Calculated properties

r2SCAN meta-GGA gives an O atom (bonded to 4 Zn; 3.19 Å from the defect) at interstitial H (charge +1; as a hydroxyl; nearest metals Ga at 2.4 Å, Zn at 2.6 Å, Zn at 2.6 Å, Ga at 2.8 Å and Zn at 3.1 Å) in amorphous multicomponent oxide with In, Ga and Zn cations in a mole ratio of 1:3:6 (remark: not checked against measurements; a learned potential made the glass; without the cell's charged background, about 0.2 eV higher per unit of positive charge; with the core hole its sign may differ) an initial-state O 1s core-level shift (CLS) from the mean O binding energy in the defect-free film of 0.19 eV and an initial-state oxygen 1s core-electron binding energy minus that of the same atom without the defect of -0.08 eV.

CCSD(T)//ωB97X-D3(BJ) gives the gas-phase conversion of ReF6 to Re(SiH3)F5 via silylation by Si2H6 with release of SiH3F (remark: not checked against measurements; strong spin-orbit coupling is left out) a molar reaction enthalpy Δ_rH at T = 298 K of -92.8 kJ mol⁻¹.

PBEsol on r2SCAN geometries predicts that Y migration by the vacancy mechanism in Hf [P63/mmc] (on Hf's site, paired with a vacancy of Hf) (remark: not checked against measurements) has an activation energy for migration in three dimensions of 0.97 eV, a maximum saddle-point energy of the dopant-moving jumps, with the lowest dopant–vacancy pair as zero of 0.42 eV and a vacancy–solute binding energy, positive for attraction of 0.18 eV.

PBEsol on HSE06 geometries gives Mn_Ga-F_N in wurtzite gallium mononitride (charge -1, spin 5/2, about C1 symmetry, nucleus: Ga with 4 N at 1.92 to 1.95 Å, 3.24 Å from the atom with the most spin) a ⁶⁹Ga quadrupole coupling constant of -8.63 MHz and a spin-up minus spin-down electron count in the atom's Voronoi cell of 0.011 electrons.

HSE06 hybrid DFT gives an As atom with a dangling bond and two back bonds to Ga near the boundary between Al2O3 and As-terminated (001) GaAs (0.7 Å into the GaAs from interface 1, the upper As-terminated (001) face of GaAs against Al2O3, total charge -1, reaction: As-H + H in a bond of the channel → bare As + H2) (remark: one path at one site in one model; the bonds that change differ from those named; the H2 is bound to the site; an end point may not be fully relaxed; not checked against measurements) an energy of the initial state relative to the neutral dangling bond alone, H2 in the gas and an electron at the conduction edge of GaAs of -1.53 eV.

DFT (PBEsol) gives a single B adatom on Mo(211) (remark: not checked against measurements) an energy change on adsorbing an isolated atom on the surface (negative if bound) of -6.748 eV.

transition-state theory with Eckart tunneling on PBE0-D3(BJ)//ωB97X-D3(BJ) predicts that the gas-phase ligand exchange SiF4 + SiCl4 → SiClF3 + SiCl3F (remark: not checked against measurements) has a log10 of the high-pressure-limit rate constant (cm³ molecule⁻¹ s⁻¹) at 100 °C of -38.2, a log10 of the high-pressure-limit rate constant (cm³ molecule⁻¹ s⁻¹) at 200 °C of -33.1, a log10 of the high-pressure-limit rate constant (cm³ molecule⁻¹ s⁻¹) at 300 °C of -29.8 and a log10 of the high-pressure-limit rate constant (cm³ molecule⁻¹ s⁻¹) at 400 °C of -27.4.

r2SCAN+rVV10 gives SiMe3Cl adsorbed on Ge(111), with one Cl on each top Ge atom (not dissociated, surface concentration 0.80E14 cm-2) an adsorbate net charge from Bader analysis of 0.01 e and a vacuum-level change caused by the adsorbate of -0.23 eV.

TASK predicts that a Ga vacancy near the interface of SiO2 on GaN(1-100) (3.4 Å into the GaN from interface 2, at a site bonded to 4 N) (remark: one site in one model; shallow levels aren't counted; the defect moves or rebonds away from this site) has an equilibrium charge state with E_F = E_VBM of GaN of 3 e and a charge state with the lowest formation energy for E_F at the CBM of GaN of -3 e.

r2SCAN meta-GGA predicts that the 11 non-hydroxyl O atoms (those within 4 Å of the defect) at interstitial H (charge +1; as a hydroxyl; nearest metals Ga at 2.5 Å, In at 2.6 Å, In at 2.7 Å, In at 2.8 Å and In at 2.8 Å) in amorphous multicomponent oxide with In, Ga and Zn cations in a mole ratio of 3:2:1 (remark: not checked against measurements; a learned potential made the glass; without the cell's charged background, about 0.2 eV higher per unit of positive charge) has an initial-state contribution to the mean oxygen 1s binding-energy shift from the same atoms in the absence of the defect of 0.15 eV.

r2SCAN+rVV10 predicts that unsaturated Si bond on an Si atom bonded to one Ge, one O and one Si near the interface of HfO2/SiO2 on Si0.5Ge0.5(001) with the in-plane lattice constant of Si (0.4 Å into the Si0.5Ge0.5 from interface 4, the lower (001) face of Si0.5Ge0.5 against SiO2, total charge 0, reaction: Si-H + HF → Si-F + H2) (remark: one path at one site in one model; not checked against measurements) has a barrier for the forward reaction of 1.61 eV, an E_TS − E_FS of 2.59 eV and a reaction energy, ΔE of -0.98 eV.

PBEsol on HSE06 geometries predicts that Ge_Si-Au_Si in c-elemental silicon (charge 0, spin 3/2, about C3v symmetry, nucleus: Si with 4 Si at 2.34 to 2.36 Å, 3.87 Å from the atom with the most spin, mean of 6 alike) (remark: the ground state is unsure; the isotropic part lacks core polarization) has a ²⁹Si isotropic hyperfine coupling constant of -3.79 MHz and an anisotropic ²⁹Si hyperfine constant b (A∥ = a + 2b) of -1.22 MHz.

r2SCAN+rVV10 predicts that the reaction Al-O + HBr → Al-Br + H-O of one molecule with one Al-O bond in Al2SiO5 with an amorphous structure (for cleavage of one 1.92 Å bond chosen for its low transition- and final-state energies, with attack on Al bound to 5 O and the leaving O bridging 3 Al at 124° and 127° to the cleaved bond) (remark: a learned potential made the glass; other bonds change too) has a ZPVE contribution to the reaction energy ΔE_r (w.r.t. the gas-phase reactant and guest-free glass) of 0.16 eV.

r2SCAN+rVV10 predicts that Ge dangling bond back-bonded to two Ge and one O near the HfO2/Ge(001) interface (0.4 Å into the Ge from interface 2, the lower (001) face of Ge against HfO2, total charge 0, reaction: Ge• + H2O → Ge-OH + H) (remark: one path at one site in one model; the released atom ends up bonded, not free; may include a change elsewhere in the stack; not checked against measurements) has a final-state energy relative to the isolated neutral dangling bond and gas-phase H2O of 0.25 eV.

DFT (PBEsol) predicts that the band of the Ga-O stretch of OH bonded to Ga and W (mixed with the antisymmetric W-F stretch of F bonded to W; Ga-F stretch of F bonded to Ga and W; one mode per cell) at the reacting site after the step O-H* + WF6 → O-WF5* + HF on a-InGaZnO4 surface at a coverage of 6.9 OH/nm² (in-plane cell area of 1.2 nm²) (remark: not checked against measurements; one small patch, and a learned potential made the glass; the product may have lower forms) has an IR intensity per cell with the field normal to the surface of 3.2 km/mol.

ωB97X-D3(BJ) predicts that the gas-phase ligand exchange WF6 + GeH4 → WHF5 + GeH3F has a first reactant's reacting W–F bond length of 1.84 Å, a Mayer bond order of the reacting W-F bond in the first reactant of 1.09, a net charge on the W atom in reactant 1 by Hirshfeld partitioning of 0.99 e, a length of the reacting Ge–H bond in the second reactant of 1.53 Å, a Mayer's bond order for the reacting germanium-hydrogen bond in the second-listed reactant of 0.96 and a Hirshfeld charge at the Ge center of the second reactant of 0.24 e.